r2SCAN predicts that Ti on the C site in 3C-silicon carbide (remark: the spin is unsure; a lower state may be missing) has a unpaired electrons (charge +1) of 1, a unpaired electrons (charge 0) of 0.0 and a local moment on the Ti atom (charge +1, in its PAW sphere) of 0.34 μB.

r²SCAN with semicore states gives a Ga atom (bonded to 4 O at 1.81 to 1.87 Å) in amorphous InGaZnO4 of low density (5.24 g/cm³) (defect-free, quenched sample 4) (remark: such values missed their lab check; a learned potential made the glass) a quadrupole coupling C_Q of ⁷¹Ga of -12.6 MHz.

r²SCAN ΔSCF on r²SCAN+rVV10 geometries gives an O atom (in C9H17HfN2O3; bonded to C and O) of the adsorbed product of the step O-Hf(C5H5)(NMe2)2* + O3 → O-Hf(NMe2)2(C5H5O3)* (earlier: HfCp(NMe2)3 binds at O-H and loses NMe2 as HNMe2) on (101)-oriented α-cristobalite SiO₂ with a single-silanol surface concentration of 4.9 × 10¹⁴ cm⁻² (coverage 0.61 per nm²) (remark: its lab check passed, but had no case like this; the product may have lower forms; less sure, as electrons probably drifted into a level that the hole pulls down) a core-level O 1s binding energy (from the vacuum level of the adsorbate-free surface, calibrated to one measured line) of 538.87 eV, a core-level O 1s binding-energy shift (relative to the substrate's own line) of 0.90 eV and a final-state (screening) part of the O 1s shift (relative to the substrate's own line) of -0.61 eV.

HSE06 predicts that the N_O substitutional defect in an Pt(111)/amorphous Al₂O₃/Pt(111) metal-insulator-metal stack (1.1 Å from the electrode's outer plane at interface 1, at a site bonded to 2 Al + 1 Pt, 9.9×10¹³ per cm²) (remark: one site in one model; the defect moves or rebonds away from this site; run without spin) has a number of Bader electrons that the electrode gains from the defect of 0.01 and a Bader charge of the N atom of -1.04 e.

r²SCAN ΔSCF on r²SCAN+rVV10 geometries predicts that a Cl atom (bonded to 3 Co of the surface; one of 2 alike) of reacted AlCl3 (split into AlCl (on Co) and 2 × Cl (on Co)) on clean Co(0001) (coverage 1.19 per nm²) (remark: not checked against measurements; other products may be lower) has a core-level Cl 2p3/2 binding-energy shift (relative to Cl bonded to Al in gaseous AlCl3, after adding the adsorbate-free surface's work function) of -2.76 eV, an initial-state part of the Cl 2p3/2 shift (relative to Cl bonded to Al in gaseous AlCl3, after adding the adsorbate-free surface's work function) of 0.63 eV and a final-state (screening) part of the Cl 2p3/2 shift (relative to Cl bonded to Al in gaseous AlCl3, after adding the adsorbate-free surface's work function) of -3.39 eV.

PBEsol ΔSCF on r²SCAN+rVV10 geometries gives an Al atom (in C4H10Al; bonded to 2 C, and to 2 O of the surface) of the adsorbed product of the step O-H* + AlEt3 → O-AlEt2* + C2H6 on am-HfO₂ with a surface OH concentration of 6.7 per nm² (coverage 0.84 per nm²) (remark: its lab check passed, but had no case like this; one small patch, and a learned potential made the glass; its calibration, in a metal, may not carry over; the product may have lower forms) a core-level Al 2p3/2 binding energy (from the vacuum level of the adsorbate-free surface, calibrated to one measured line) of 76.91 eV.

RPBE//rev-vdW-DF2 gives the reaction AlH(acac)* → AlH* + acac* on Al-terminated θ-CuAl2(001) (acac: acetylacetonate) (remark: the surface itself rearranges) an activation barrier from the adsorbed reactant of 0.83 eV.

r²SCAN+rVV10 predicts that a shorted capacitor of polar (Pca21) Hf0.5Zr0.5O2 (001) between Pd(111) electrodes (8 cation planes thick, ordered alloy, fcc Pd strained to fit the film, abrupt single-domain model, polarization counted from cubic fluorite) (remark: not checked against measurements; the electrode is strained by up to 5.4%) has an out-of-plane polarization in the film's middle as a share of the bulk's of 111 %.